Calculated properties

With MACE-MPA-0 (machine-learned potential), we obtain for MgB2ZrO6 (R-3) a lowest optical phonon at the zone centre (negative if imaginary) of 150.6 cm⁻¹. Calculations on AuAgZn2 (Fm-3m) with PBEsol yield a lowest optical phonon at the zone centre (negative if imaginary) of 99.89 cm⁻¹. With PBEsol, we obtain for TaAl (P4/mmm) (+1% uniaxial strain along [001]) a lowest optical phonon at the zone centre (negative if imaginary) of 212.7 cm⁻¹. With PBEsol, we obtain for HfZrO4 (P-4m2) (+1.5% biaxial strain in the (001) plane, other dimensions held) a lowest optical phonon at the zone centre (negative if imaginary) of 45.11 cm⁻¹ and a mean electronic relative permittivity of 5.372. With RPBE, we obtain for Ga3AlN4 (P-43m) a lowest optical phonon at the zone centre (negative if imaginary) of 182.6 cm⁻¹. Calculations on InScZnO4 (R3m) with PBEsol yield a lowest optical phonon at the zone centre (negative if imaginary) of 79.27 cm⁻¹, a mean electronic relative permittivity of 4.652 and a long-wavelength refractive index (mean over directions) of 2.157. Calculations on L10 NiFe with LDA yield a lowest optical phonon at the zone centre (negative if imaginary) of 228.4 cm⁻¹. With PBE+D3, we obtain for La3HgN (Pm-3m) (at 1 GPa) a lowest optical phonon at the zone centre (negative if imaginary) of 41.49 cm⁻¹. With PBE, we obtain for InTe (I4/mcm) a lowest optical phonon at the zone centre (negative if imaginary) of -73.28 cm⁻¹. With PET-MAD-S 1.6 (machine-learned potential), we obtain for Nb2CuAl (Pmmm) a lowest optical phonon at the zone centre (negative if imaginary) of 70.22 cm⁻¹. With PET-OMAD-S+D3(BJ) (machine-learned potential), we obtain for RbMg2AsSe (I-4m2) a lowest optical phonon at the zone centre (negative if imaginary) of 23.28 cm⁻¹. With PBEsol, we obtain for WO3 (P4/nmm) (-4.5% biaxial strain in the (110) plane) a lowest optical phonon at the zone centre (negative if imaginary) of -329.8 cm⁻¹. With PBE, we obtain for PtCdS2 (P4/mmm) a lowest optical phonon at the zone centre (negative if imaginary) of 51.80 cm⁻¹. With SevenNet-l3i5 (machine-learned potential), we obtain for Sc2ZnSn (P4/mmm) (remark: doubtful: it relaxed to a cell whose proportions differ from the given one's by over 8%) a lowest optical phonon at the zone centre (negative if imaginary) of 73.45 cm⁻¹. With rigid-ion Morse (force field), we obtain for Mg2Zn5O7 (Cm) a lowest optical phonon at the zone centre (negative if imaginary) of 82.72 cm⁻¹. Calculations on MgGeN2 (R-3m) (-1% biaxial strain in the (0001) plane) with MACE-MPA-0+D3(BJ) (machine-learned potential) yield a lowest optical phonon at the zone centre (negative if imaginary) of 201.6 cm⁻¹. Calculations on CdI2-type NiO2 with r²SCAN+rVV10 yield a lowest optical phonon at the zone centre (negative if imaginary) of 533.5 cm⁻¹. With PBEsol, we obtain for TaW (Cmmm) (-3.6% biaxial strain in the (100) plane, other dimensions held) a lowest optical phonon at the zone centre (negative if imaginary) of 154.8 cm⁻¹. Calculations on In3P2As (Imm2) with PBEsol yield a lowest optical phonon at the zone centre (negative if imaginary) of 55.30 cm⁻¹. With PBEsol, we obtain for In3Bi (Fm-3m) a lowest optical phonon at the zone centre (negative if imaginary) of 59.02 cm⁻¹. With Stillinger-Weber (force field), we obtain for CdHgSe2 (R3m) a lowest optical phonon at the zone centre (negative if imaginary) of 58.80 cm⁻¹. With PBE, we obtain for Al2MnAg (P4/mmm) a lowest optical phonon at the zone centre (negative if imaginary) of 70.44 cm⁻¹. Calculations on Sr2BiH (P4/mmm) with PET-MAD-S 1.6 (machine-learned potential) yield a lowest optical phonon at the zone centre (negative if imaginary) of 49.64 cm⁻¹. With SevenNet-l3i5 (machine-learned potential), we obtain for NbW6MoPt4 (Pm) a lowest optical phonon at the zone centre (negative if imaginary) of 44.53 cm⁻¹.